| compound | system | method | electron affinity χ [eV] |
|---|---|---|---|
| KNa2Sb | (110) film, about 8 Å thick, with Li for the outermost Na | N12 | 2.94 |